- 4H-SiC, Be substitutional on C, C k-site, spin moment 2 μB at q = +2, 3 μB at q = +1, not the ground-state structure at q = +2 but a metastable one: r²SCAN + one-dimensional multiphonon theory with HSE06 coupling (remark: it has rearranged away from the named sites; one charge is never the lowest (negative U); one vibration describes it poorly; the carrier changes its orbital on the way; such values missed their lab check badly, and real capture can be far faster) direct multiphonon capture cross-section at 300 K (hole capture at charge +1) 1.9e-21 cm²
- a-GaZnO (Ga:Zn = 1:5), Ga atom (bonded to 4 O; 3.78 Å from the defect) at an O vacancy holding one H (charge +1; as H on metal; the missing O was bonded to 4 Zn; nearest metals Zn at 1.8 Å, Zn at 1.9 Å, Zn at 1.9 Å, Zn at 2.7 Å and Ga at 3.8 Å): DFT (r2SCAN) (remark: such values missed their lab check; a learned potential made the glass) quadrupole coupling C_Q of ⁷¹Ga 29.7 MHz, field-gradient asymmetry η 0.71
- (110) face of alpha-PdCl2, reaction Pd(TMEDA)* + 2 Cl* → Pd vacancy + PdCl2(TMEDA)(g) (TMEDA = tetramethylethylenediamine) at a top Pd atom (originally bonded to 4 Cl), surface area of 1.55 nm² per cell: RPBE//r²SCAN+rVV10 (remark: not checked against measurements) desorption energy of the etch product 0.42 eV
- pristine (010) facet of Pnma NiSi (smallest lattice constant b), Cl atom (in Cl2Sn; bonded to Sn, and to Ni of the surface) of reacted SnCl4 (split into Cl2Sn (on Ni and Si) and 2 × Cl (on Si)), θ = 0.89 nm⁻²: PBEsol ΔSCF on r²SCAN+rVV10 geometries (remark: its lab check passed, but had no case like this; the thin slab distorts; the surface is metastable, as it has a lower form; other products may be lower) core-level Cl 2p3/2 binding energy (from the Fermi level, calibrated to one measured line) 198.12 eV
- RhAl (Pm-3m, #221), suspended 1.55 nm diameter [111]-oriented nanowire, wire stoichiometry Al37Rh37, 74 atoms in the 1D unit cell: PBEsol on rescaled r²SCAN geometries (remark: this method missed its lab check on elements' work functions) work function 4.71 eV
- Mg-substituted rutile TiO2 (8-f.u. supercell, 1 Mg_Ti, 1 oxygen vacancy), coherent (110) epitaxy on RuO2, most stable of the configurations tested, P1, ideal rutile setting with a ≤ b: DFT (PBEsol) (remark: not checked against measurements; for one orientation of the dopants; undoped rutile TiO2 comes out much too soft; includes local shifts around the defects) mean polar displacement of Ti along a 0.008 Å, mean polar displacement of Ti along b 0.005 Å, mean polar displacement of Ti along c 0.137 Å
- W_4 on one layer of hexagonal BN (h-BN), non-reacted adsorption configuration: DFT (PBEsol) (remark: the same calculation in r2SCAN+rVV10 missed its lab check; the flat form isn't level) energy of the heaped or upright form less the flat-lying form -0.09 eV
- InGaZnO4 (P2/m, #10), antisite Zn on the Ga sublattice, Ga and Zn ordered in rows, charge 0, spin 1/2, about Cs symmetry, nucleus: O with 1 Zn at 2.00 Å and 3 In at 2.16 to 2.17 Å, 2.89 Å from the atom with the most spin, mean of 2 alike: hybrid DFT (HSE06) isotropic ¹⁷O hyperfine coupling a -2.92 MHz, axial ¹⁷O hyperfine coupling b (A∥ = a + 2b) -4.90 MHz, net spin on the atom (in its Voronoi cell) 0.025 electrons, net s spin on the atom (in its PAW sphere) 0.001 electrons, net p spin on the atom (in its PAW sphere) 0.024 electrons